DFT results

amorphous SiO2-Al2O3-CaO (28.9 mol% CaO and 15.6 mol% Al2O3, balance SiO2) / r2SCAN with HSE06's shift (remark: a learned potential made the glass) / theoretical E_g (Tauc): 6.53 eV / refractive index (633 nm): 1.576
amorphous Se49Sb35Ge16 / r2SCAN with HSE06's shift (remark: a learned potential made the glass; this method failed a lab check: Tauc gap, between like materials) / theoretical E_g (Tauc): 0.894 eV
amorphous TiO2-La2O3 (29 mol% La2O3, balance TiO2) / r2SCAN with HSE06's shift (remark: a learned potential made the glass) / theoretical E_g (Tauc): 4.45 eV / refractive index (633 nm): 2.187
amorphous Ge25Se60Te15 / r2SCAN with HSE06's shift (remark: a learned potential made the glass; this method failed a lab check: Tauc gap, between like materials) / theoretical E_g (Tauc): 1.35 eV
amorphous Ta2O5-TiO2-PbO (33.3 mol% Ta2O5 and 17.3 mol% PbO, balance TiO2) / r2SCAN with HSE06's shift (remark: a learned potential made the glass) / theoretical E_g (Tauc): 4.11 eV / refractive index (633 nm): 2.245
amorphous ZrO2-TiO2 (39 mol% TiO2, balance ZrO2) / r2SCAN with HSE06's shift (remark: a learned potential made the glass) / theoretical E_g (Tauc): 4.30 eV / refractive index (633 nm): 2.279
amorphous Si50K30P14Na6 oxide / r2SCAN with HSE06's shift (remark: a learned potential made the glass) / theoretical E_g (Tauc): 6.36 eV / refractive index (633 nm): 1.478
amorphous Se89As11 / r2SCAN with HSE06's shift (remark: a learned potential made the glass; this method failed a lab check: Tauc gap, between like materials) / theoretical E_g (Tauc): 1.43 eV